{"formula": "Al2Ca3As4", "sg": "C2/c", "case": "+2.4% (010) biaxial strain", "xc": "HSE06", "atomic volume [Å³/atom]": 25.2}
{"formula": "Al4Ta2Zr", "sg": "I4/mmm", "xc": "HSE06", "formation energy per atom [eV/atom]": -0.45}
{"formula": "ordered Ge0.75Sn0.25", "sg": "P-4m2", "xc": "HSE06", "density of states within about 0.2 eV of the Fermi energy [states/eV per atom]": 0.011}
{"formula": "MgRuSc2", "sg": "P4/mmm", "case": "at 1.5 GPa", "xc": "PET-OMat-S (machine-learned potential)", "remark": "without LO-TO splitting", "highest-frequency Γ mode without LO–TO splitting [cm^-1]": 287}
{"formula": "Al4S2TeSe3", "sg": "P1", "xc": "r2SCAN", "formation energy per atom [eV/atom]": -0.99}
{"formula": "TlMgO6Cl", "sg": "P312", "xc": "HSE06", "formation energy per atom [eV/atom]": -0.22}
{"formula": "Al4NiCuRh6", "sg": "I4/mmm", "case": "-1.5% (100) biaxial strain", "xc": "PET-OMat-S (machine-learned potential)", "remark": "without LO-TO splitting", "highest-frequency Γ mode without LO–TO splitting [cm^-1]": 368}
{"formula": "ZnAgSH", "sg": "R-3m", "case": "in the NaZnSH lattice", "xc": "r2SCAN", "theoretical lowest direct bandgap [eV]": 2.378}
{"formula": "GaGeBi", "sg": "R-3m", "xc": "PBEsol+D3(BJ)", "remark": "doubtful: it includes the strain energy of another functional's geometry", "formation energy per atom [eV/atom]": 0.18}
{"formula": "TiCsO6Br", "sg": "P312", "xc": "r2SCAN", "ρ [g/cm³]": 3.989, "mean nearest-neighbour distance [Å]": 1.950, "lattice constant a [Å]": 5.036, "c-axis lattice parameter [Å]": 6.758, "average of the 6 shortest interatomic distances from the Br site [Å]": 1.792}
{"formula": "Co3Ni2Pt", "sg": "P4/mmm", "xc": "LDA", "density of states within about 0.2 eV of the Fermi energy [states/eV per atom]": 1.317, "spin polarization ratio near the Fermi energy [%]": -74.10, "maximum spin magnetic moment on a single atom [Bohr magnetons]": 1.656}
{"formula": "Cd2Zn2SeS3", "sg": "C2", "xc": "LDA", "min. optical phonon freq. at Γ (imag. as negative) [cm^-1]": 59.75}